First-principles data

With PBEsol, we obtain for B27 FeB(010) surface (5.9 Å thick layer) a density of states within about 0.2 eV of the Fermi level of 0.972 states/eV per atom, a spin polarisation near the Fermi level of -51.46 % and a largest spin moment on one atom of 1.612 μB.

With PBE0, we obtain for a neutral vacancy on the Si sublattice (V<sub>Si</sub>) in Ge<sub>2</sub>SiN<sub>4</sub> (space group Cc) (28-atom supercell) a calculated gap between filled and empty levels of 2.371 eV, a net spin moment of the cell of 4 μB and a largest spin moment on one atom of 0.582 μB.

With PBE, we obtain for the (100) surface of β-tin-type InSb (space group I-4m2) (11.6 Å film) a calculated band gap of 0.0 eV. In experiments on bulk InSb (zincblende, F-43m), the band gap is 0.17 eV (300 K).

With PBEsol, we obtain for Pt<sub>2</sub>Al<sub>9</sub>(001) surface (space group P2<sub>1</sub>/c) (4.4 Å thick layer) a mean distance to the nearest neighbour of 2.464 Å, a distance between the film's outermost nuclei of 4.043 Å and a shortest distance between two atoms of 2.410 Å.

Calculations on a neutral Sn-on-Ga antisite in Ag9Ga2Sn (space group P-3) (36-atom cell) with r2SCAN yield a mean outward shift of the defect site's first shell of neighbours of 0.053 Å and a largest shift of a host atom of 0.064 Å.

Calculations on a Bi atom occupying a Sn lattice site (Bi<sub>Sn</sub>) (site 5 of 6) in Sn<sub>6</sub>Ge<sub>3</sub>Si<sub>5</sub> (space group P1) (1-in-12 replacement) with r²SCAN+rVV10 (remark: doubtful: it includes the strain energy of another functional's geometry) yield a substitution energy of 0.7 eV.

Calculations on SnSiGe(010) surface (space group Cm) (H-capped slab of thickness 6.3 Å) with PBE0 yield a calculated band gap of 2.8 eV.

With MACE-MPA-0 (machine-learned potential), we obtain for TiVO<sub>4</sub> (space group I-4m2) (remark: without LO-TO splitting) a highest zone-center phonon frequency of 463 cm⁻¹.

With PBEsol, we obtain for PbCdTe<sub>2</sub>(11-20) surface (space group R-3m) (4.4 Å thick layer) a mean distance to the nearest neighbour of 2.824 Å, a distance between the film's outermost nuclei of 2.446 Å and a shortest distance between two atoms of 2.776 Å.

Calculations on ZrTiN<sub>2</sub> (space group P-6m2) with r2SCAN yield a lattice constant a of 3.069 Å and a lattice constant c of 5.305 Å.

Calculations on BaFe<sub>2</sub>S<sub>3</sub>(110) surface (space group Cmcm) (20.3 Å thick layer) with PBE (remark: doubtful) yield a work function of 3.4 eV.

With PBE, we obtain for a neutral Zn antisite on the Cd site (Zn<sub>Cd</sub>) in CdZn<sub>3</sub>O<sub>4</sub> (space group P3m1) (32-atom supercell, elemental reference states) (remark: doubtful: it includes the strain energy of another functional's geometry) a formation energy of -1.4 eV.

With r2SCAN, we obtain for InGaMgO<sub>4</sub>(11-20) surface (space group R3m) (5.0 Å thick layer) an ionization potential of 6.0 eV.

Calculations on a Bi atom occupying a Te lattice site (Bi<sub>Te</sub>) (next to 2 Mo and 1 Re) in MoReS<sub>2</sub>Te<sub>2</sub> (space group Imm2) (12.5% Bi doping) with LDA (remark: doubtful: the average over energy may be far from the value at the Fermi level itself, and can even change the other way) yield a density of states within about 0.4 eV of the Fermi level of 0.360 states/eV per atom.

Calculations on the (11-20) surface of GeSi2C2Sn (space group P3m1) (5.2 Å film) with r2SCAN yield a surface energy of 1.0 J/m².

With revPBE, we obtain for Ti<sub>3</sub>NbCN<sub>3</sub>(11-20) surface (space group R3m) (7.6 Å thick layer) (remark: doubtful: it includes the strain energy of another functional's geometry) a surface energy of 2.7 J/m².